formula & symmetry & system & theory & remark & result \\
\hline
AlN & P63mc & ordered alloy with Y on 1 of 4 Al sites, wurtzite structure, neutral Al3YN4 cell of symmetry P3m1, Y fills whole (0001) planes, in tension along [0001], other stresses relaxed & r²SCAN & the cell distorts with no load, and only one orientation of that was followed; a plane has slipped, so the cell is no longer wurtzite & E_strain at tensile strain ε = 1% 1.3 meV atom⁻¹; E_strain at tensile strain ε = 2.5% 8.0 meV atom⁻¹; E_strain at tensile strain ε = 5% 31.7 meV atom⁻¹; E_strain at tensile strain ε = 7.5% 69.4 meV atom⁻¹; E_strain at tensile strain ε = 10% 118.6 meV atom⁻¹; E_strain at tensile strain ε = 12.5% 175.9 meV atom⁻¹ \\
CuPd & Pm-3m, No. 221 & sheared along [1-11] on (110), cell otherwise free to relax & r²SCAN & past the first instability in r2SCAN & strain energy at 12.2% shear strain 10.4 meV atom⁻¹; strain energy at 14% shear strain 11.9 meV atom⁻¹ \\
Ni3Sn4 & C2/m, No. 12 & Ni3Sn4-type, b < c < a setting, monoclinic angle β = 105°, [001] uniaxial tension under relaxed lateral and shear stresses & r²SCAN & - & E_strain at tensile strain ε = 11.2% 62.0 meV atom⁻¹; E_strain at tensile strain ε = 12.5% 69.0 meV atom⁻¹ \\
CdS & F-43m & in tension along [110], other stresses relaxed & r²SCAN & - & E_strain at tensile strain ε = 15% 66.5 meV atom⁻¹; E_strain at tensile strain ε = 17.5% 84.5 meV atom⁻¹; E_strain at tensile strain ε = 20% 102.1 meV atom⁻¹; E_strain at tensile strain ε = 22.5% 117.7 meV atom⁻¹ \\
Y2O3 (yttrium oxide) & Ia-3, No. 206 & bixbyite (Ia-3), shear system (011)[100] with the other five stress components relaxed & r²SCAN & - & strain energy at 1.4% shear strain 0.7 meV atom⁻¹; strain energy at 3.5% shear strain 4.3 meV atom⁻¹; strain energy at 7% shear strain 17.0 meV atom⁻¹; strain energy at 10.5% shear strain 38.0 meV atom⁻¹; strain energy at 14% shear strain 67.1 meV atom⁻¹; strain energy at 17.5% shear strain 104.2 meV atom⁻¹ \\
VN (vanadium nitride) & Fm-3m, No. 225 & sheared along [11-2] on (111), cell otherwise free to relax & r²SCAN & in r2SCAN the structure is unstable, or nearly so, even before it's strained & strain energy at 42% shear strain 587.5 meV atom⁻¹; strain energy at 45.5% shear strain 676.2 meV atom⁻¹; strain energy at 49% shear strain 769.5 meV atom⁻¹; strain energy at 52.5% shear strain 864.2 meV atom⁻¹; strain energy at 56% shear strain 962.3 meV atom⁻¹; strain energy at 59.5% shear strain 1062.2 meV atom⁻¹ \\
WS2 & P63/mmc & 2H polytype, in tension along [0001], other stresses relaxed & r²SCAN+rVV10 & - & E_strain at tensile strain ε = 12.5% 19.6 meV atom⁻¹ \\
TaC (tantalum carbide) & Fm-3m, No. 225 & sheared along [1-10] on (110), cell otherwise free to relax & r²SCAN & past the first instability in r2SCAN & strain energy at 10.5% shear strain 111.8 meV atom⁻¹; strain energy at 14% shear strain 189.3 meV atom⁻¹; strain energy at 17.5% shear strain 278.2 meV atom⁻¹; strain energy at 19.8% shear strain 338.3 meV atom⁻¹; strain energy at 21% shear strain 371.4 meV atom⁻¹; strain energy at 22.8% shear strain 417.9 meV atom⁻¹ \\